DFT results

formula & case & functional & remark & result \\
\hline
aminated monoclinic HfO2(001) surface with 3.8 NH2 and 3.8 OH groups per nm² (all in bridging sites) & MoF6 adsorbed, 1.06 nm² supercell & transition-state theory on rev-vdW-DF2//r²SCAN+rVV10 & not checked against measurements; includes a surface proton's move; the slab has a lower form & Arrhenius activation energy of molecular desorption at 250 °C 0.83 eV; log10 of the molecular desorption rate constant in s⁻¹ at 150 °C 7.9; log10 of the molecular desorption rate constant in s⁻¹ at 250 °C 9.8; log10 of the molecular desorption rate constant in s⁻¹ at 350 °C 11.1; log10 of the molecular desorption rate constant in s⁻¹ at 450 °C 12.0 \\
pristine Mo(110) & MoCl5 adsorbed on a full inhibitor layer of FC6H4NH2 (bound by FC6H4NH2 → C6H5NF* + ½ H2; 2.6 per nm²), 1.54 nm² supercell, gas pressure 10 Pa & transition-state theory on r²SCAN+rVV10 & not checked against measurements; the adsorbed precursor is ionized, so this holds only at about one per cell; with estimated vibrations & log10 of the equilibrium fractional coverage of the molecular (non-dissociated) precursor state at 400 °C, ignoring its reactions 0.0 \\
clean TiN (100) facet & reaction Ru(EtCp)(NC4H4) → Ru(EtCp)* + NC4H4* (Ru(EtCp)(NC4H4) = (ethylcyclopentadienyl)(pyrrolyl)ruthenium) at a full inhibitor layer of butanethiol (bound by BuSH → C4H9S* + ½ H2; 5.6 per nm²), 1.78 nm² supercell & rev-vdW-DF2//r²SCAN+rVV10 & not checked against measurements; from a constrained structure, not a true saddle; the inhibitors move aside, over an unknown barrier; the reference layer relaxed to a lower form & energy of the transition state with respect to the separated reactants 6.74 eV; ΔETS = ETS(with inhibitor) − ETS(without inhibitor), best site on each surface 7.02 eV \\
pristine Cu(111) & tricarbonyl(trimethylenemethane)ruthenium adsorbed on a full inhibitor layer of thiophene (bound by thiophene → C4H3S* + ½ H2; 4.7 per nm²), 1.48 nm² supercell & transition-state theory on r²SCAN+rVV10 & not checked against measurements; with estimated vibrations & Arrhenius activation energy of molecular desorption at 250 °C 0.48 eV; log₁₀ of the Arrhenius prefactor for desorption of the intact molecule, in s⁻¹, at 250 °C 17.6; log10 of the molecular desorption rate constant in s⁻¹ at 150 °C 11.8; log10 of the molecular desorption rate constant in s⁻¹ at 250 °C 12.9 \\
hydroxylated m-ZrO2(-111) with 4.5 bridging OH/nm² & reaction C2H5O* + H2O → EtOH + OH* at a full inhibitor layer of ethanol (bound by EtOH + OH* → C2H5O* + H2O; 4.5 per nm²), 1.33 nm² supercell & optB88-vdW//r²SCAN+rVV10 & r2SCAN+rVV10 missed its lab check on layers' densities and losses; a lower path may exist & activation energy Ea referenced to the adsorbed state 0.86 eV; energy of the transition state with respect to the separated reactants -0.28 eV \\
Si(100)-2×1:H, with a single H on every dimer atom & tetraisopropoxohafnium adsorbed, 2.36 nm² supercell & HSE06-D3(BJ)//r²SCAN+rVV10 & not checked against measurements & adsorption energy for molecular (undissociated) adsorption, negative if favourable -0.94 eV \\
pristine W(110) & reaction [C4H9S]* + MoCl5 → Cl* + [C4H9S]MoCl4 at a full inhibitor layer of butanethiol (bound by BuSH → C4H9S* + ½ H2; 6.1 per nm²), 1.48 nm² supercell, gas pressure 10 Pa & transition-state theory on rev-vdW-DF2//r²SCAN+rVV10 & not checked against measurements; each molecule is taken to wait as the bound ion; from a constrained structure, not a true saddle; other bonds change too; the adsorbed precursor is ionized, so this holds only at about one per cell; the separated products may be too high; the top may be a constrained point on the way into the layer; with estimated vibrations & log10 of the site-normalized net reaction rate in s⁻¹ at 250 °C, with competing channels neglected -23.3; log10 of the site-normalized net reaction rate in s⁻¹ at 400 °C, with competing channels neglected -18.4; log10 of the site-normalized net reaction rate in s⁻¹ at 550 °C, with competing channels neglected -15.2 \\
amorphous SiO2 surface bearing 4.1 OH groups per nm² & reaction O-H* + Mo(NMe2)4 → O-Mo(NMe2)3* + HNMe2 (Mo(NMe2)4 = tetrakis(dimethylamido)molybdenum) at a full inhibitor layer of bis(dimethylamino)dimethylsilane (bound by SiMe2(NMe2)2 + H* → SiC4H12N* + C2H7N; 2.1 per nm²), less one molecule per cell,, 1.45 nm² supercell & r²SCAN+rVV10 & one patch of a glass that a learned potential made; the reference layer relaxed to a lower form; the slab has a lower form & transition-state Bader charge of the reacting O atom -1.53 e; transition-state Bader charge of the reacting H atom 0.61 e; transition-state Bader charge of the reacting Mo atom 1.85 e; transition-state Bader charge of the reacting N atom -1.17 e \\